First-principles data

hybrid DFT (HSE06) run on monoclinic Sr₂ZnAsSb (space group P2₁/m) finished: average distance from Sr to its 2 nearest neighbors = 3.050 Å